We ran r2SCAN+rVV10 on lithium monoboride [No. 166] and found that its theoretical density is 1.33 g/cm^3, its E_hull (compound itself excluded from the hull) is 44 meV/atom, its cohesive energy E_c is 4.15 eV per atom and its DOS at E_F is 0.14 per eV per atom.
When Cu₂La₃ [No. 148] is calculated with r²SCAN, the theoretical density is 6.60 g/cm^3, the E_hull (compound itself excluded from the hull) is 50 meV/atom, the cohesive energy E_c is 4.00 eV per atom and the DOS at E_F is 1.02 per eV per atom.
When CuPt-ordered In₂SbAs is calculated with r2SCAN+rVV10, the theoretical density is 5.64 g/cm^3, the E_hull (compound itself excluded from the hull) is 27 meV/atom, the cohesive energy E_c is 3.04 eV per atom and the DOS at E_F is 0.01 per eV per atom.
When Ni₂Th [No. 65] (NM calculation) is calculated with r²SCAN, the theoretical density is 10.67 g/cm^3, the cohesive energy E_c is 5.43 eV per atom and the DOS at E_F is 0.976 per eV per atom.
When Nb₈MnCo₇La₈Ca₈O₄₈ [No. 1] is calculated with r2SCAN+U, the theoretical density is 5.68 g/cm^3 and the E_hull (compound itself excluded from the hull) is 1 meV/atom.
When Sr3Ir [Cmcm] is calculated with r2SCAN+rVV10, the theoretical density is 5.28 g/cm^3, the E_hull (compound itself excluded from the hull) is 39 meV/atom, the cohesive energy E_c is 3.50 eV per atom and the DOS at E_F is 0.58 per eV per atom.
Experiment gives ZnSiAs2 (I-42d) a density of 4.69 g/cm³ (298 K, pycnometry). We ran r2SCAN+rVV10 on chalcopyrite zinc silicon arsenide [No. 122] and found that its theoretical density is 4.76 g/cm^3, its E_hull (compound itself excluded from the hull) is -112 meV/atom and its cohesive energy E_c is 3.42 eV per atom.
When IrSb₇Te₁₆F₄₈ [No. 1] is calculated with r2SCAN+rVV10, the theoretical density is 5.02 g/cm^3, the E_hull (compound itself excluded from the hull) is 120 meV/atom and the cohesive energy E_c is 3.46 eV per atom.
When Mn4Co5Ga [P4/mmm] is calculated with r²SCAN, the theoretical density is 8.37 g/cm^3, the E_hull (compound itself excluded from the hull) is 60 meV/atom, the cohesive energy E_c is 4.08 eV per atom and the DOS at E_F is 0.63 per eV per atom.
When ZrY₃N₄ [No. 65] is calculated with r²SCAN, the theoretical density is 6.21 g/cm^3, the E_hull (compound itself excluded from the hull) is 6 meV/atom, the cohesive energy E_c is 6.62 eV per atom and the DOS at E_F is 0.15 per eV per atom.
When Tb₁₆LiP₁₅ [No. 229] is calculated with GGA-PBEsol, the theoretical density is 6.98 g/cm^3, the E_hull (compound itself excluded from the hull) is 24 meV/atom and the DOS at E_F is 0.21 per eV per atom.
We ran r2SCAN+rVV10 on Sc₄LiO₅ [No. 87] and found that its theoretical density is 4.25 g/cm^3, its E_hull (compound itself excluded from the hull) is 33 meV/atom, its cohesive energy E_c is 6.52 eV per atom and its DOS at E_F is 0.29 per eV per atom.